Computed values

formula  space group  case  functional  result  measured
LaHfGe  P4/nmm  -  PET-OMat-S (machine-learned potential)  bulk modulus 57 GPa  -
Ta2SiGe3  Cm  on the lattice of Mo2SiGe3  HSE06 hybrid DFT  calculated band gap 0.00 eV  unstrained TaGe1.5Si0.5 (alloy): band gap 0 eV (metallic, no gap)